Calculated properties

formula & symmetry & case & method & remark & result & experiment \\
\hline
AuSr$_{2}$O$_{2}$Br & #166 & - & RS-DDH & - & calculated E$_{gap}$ 4.72 eV & - \\
InZnAsSe & #160 & - & r²SCAN+D4 & - & hole conductivity effective mass (directional harmonic mean) 0.132 m₀ & - \\
Mg2La2Pd & I4/mmm & - & r2SCAN meta-GGA & without LO-TO splitting & maximum zone-center phonon frequency (no LO-TO splitting) 219 cm-1 & - \\
Lu$_{5}$C & #166 & at the lattice parameters of Sc$_{5}$C & r2SCAN meta-GGA & - & lowest zone-center optical phonon frequency (negative if imaginary) 23.90 cm-1 & - \\
LiTi & #129 & - & DFT (PBEsol) & - & mean atomic volume 18.0 A^3/atom & - \\
ordered Zr$_{0.5}$Hf$_{0.5}$Zn$_{2}$ & #216 & - & r2SCAN meta-GGA & - & density 9.027 g/cc; mean nearest-neighbour (NN) spacing 2.733 Å; unit cell dimension a 7.312 Å; avg. NN distance at the Hf site (16 neighbors) 3.065 Å & - \\
SiO$_{2}$ & #5 & (010) biaxial strain, ε = -1.6% & GW (G₀W₀@HSE06) & - & calculated E$_{gap}$ 9.31 eV & unstrained SiO2 (α-quartz, P3121): band gap = 8.9 eV \\
AgYSe$_{2}$ & #113 & - & PBE0 & - & calculated E$_{gap}$ 2.54 eV & - \\
VFeO$_{4}$ & #22 & at the lattice parameters of FeNbO$_{4}$ & r2SCAN meta-GGA & - & mean nearest-neighbour (NN) spacing 1.924 Å; avg. NN distance at the V site (6 neighbors) 1.927 Å & - \\
IrIn2 & Fm-3m & - & r2SCAN meta-GGA & - & elastic constant C$_{44}$ 36.42 GPa; isotropic Poisson ratio (VRH) 0.366; polycrystalline P-wave velocity 3.927 km s⁻¹; polycrystalline shear wave velocity 1.804 km s⁻¹; θ$_{D}$ from elastic constants 217.8 K & - \\
Li$_{2}$SiN$_{2}$ & #139 & - & r2SCAN meta-GGA & - & electron band mass 0.37 m₀ & - \\
CuIr$_{2}$Y$_{2}$ & #71 & - & HSEsol & - & calculated E$_{gap}$ 0.00 eV & - \\